DFT results

Within r2SCAN meta-GGA, Co1 Fe1 Ni3 Pt2 in P2/m (remark: doubtful: it includes the strain energy of another functional's geometry) is found to have an enthalpy of mixing ΔH$_{mix}$ from the R$\bar{3}$m end members Co$_2$Pt$_2$Ni$_3$ and Fe$_2$Pt$_2$Ni$_3$ of -18.64 meV/atom.

Within r2SCAN+SOC, Mg3 Ru1 Sc4 in P4/mmm (remark: doubtful: it includes the strain energy of another functional's geometry) is found to have an enthalpy of formation of -0.24 eV per atom.

B2 C2 Mg1(001) in Pnnm (film thickness 9.7 Å) was studied in DFT (PBEsol), where its E$_{vac}$ − E$_{VBM}$ equals 5.09 eV.

Within HSE06 hybrid DFT, Ca1 Tl3(111) in Pm$\bar{3}$m (film thickness 11.0 Å) (remark: doubtful) is found to have a DOS within ~0.2 eV of E$_F$ of 0.621 states/eV per atom.

Within r2SCAN+SOC, the neutral point defect Nb$_\text{Ta}$ in Nb4 Si3 Ta1 in C2/c (32-atom cell, chemical potentials of the pure elements) (remark: doubtful: it includes the strain energy of another functional's geometry) is found to have an energy of formation of -0.09 eV.

Within r2SCAN meta-GGA, Pt substituting for Ir in IrGe4 in P3121 (1 in 6) is found to have a DOS within ~0.4 eV of E$_F$ of 0.197 states/eV per atom.

Within SevenNet-0 (machine-learned potential), In1 Pt8 in I4/mmm is found to have an elastic stiffness constant C$_{44}$ of 60.52 GPa, a Poisson's ratio (Hill) of 0.418, a v$_L$ (polycrystal) of 3.861 km/s, a polycrystalline transverse sound velocity of 1.452 km/s and a Debye temperature from elastic wave velocities of 194.0 K.

Within r2SCAN meta-GGA, the neutral point defect Li$_\text{i}$ in Ge1 Si1 Sn2 in P$\bar{6}$m2 (32-atom supercell) is found to have a maximum host-atom displacement of 0.066 angstrom.

W substituting for Ti in TiCuAl4 in I4/mmm (1 in 4) was studied in DFT-LDA, where its DOS within ~0.4 eV of E$_F$ equals 0.606 states/eV per atom.

Within DFT (PBEsol), Ag1 Cu1 La2(110) in P4/mmm (film thickness 10.5 Å) is found to have a surface formation energy of 0.86 J m-2.

The (010) surface of CdSnO3 in P21/m (8.1 Å film) was studied in r2SCAN meta-GGA, where its E$_{vac}$ − E$_{VBM}$ equals 6.03 eV.

Zn substituting for Al in Ti3Al in I4/mmm (1 in 9) was studied in r2SCAN meta-GGA, where its DOS within ~0.4 eV of E$_F$ equals 0.994 states/eV per atom.

Cd4 Se1 Te4 Zn1 in I$\bar{4}$m2 was studied in PET-MAD-S 1.6+D3(BJ) (machine-learned potential), where its modulus of rigidity (Hill average) equals 15.09 GPa, its Young's modulus (Voigt–Reuss–Hill average) equals 40.56 GPa, its elastic stiffness constant C$_{11}$ equals 67.39 GPa, its elastic stiffness constant C$_{12}$ equals 24.26 GPa, its elastic stiffness constant C$_{13}$ equals 37.46 GPa and its elastic stiffness constant C$_{33}$ equals 56.58 GPa.

Within SevenNet-0 (machine-learned potential), S1 Sn1 in P2$_1$2$_1$2$_1$ is found to have an enthalpy of formation of -0.44 eV per atom. Measurements on S1 Sn1 (Pnma) find a formation enthalpy of -100 kJ/mol (298 K).

Within DFT (PBEsol), the point defect I$_\text{S}$ in Ag2 Cu1 S4 Sb1 in I$\bar{4}$2m (1/16 substitution) is found to have an energy of substitution of 0.04 eV.

The (001) surface of Mg5Pt2 in C2/c (7.5 Å film) was studied in mTASK, where its DOS within ~0.2 eV of E$_F$ equals 0.342 states/eV per atom.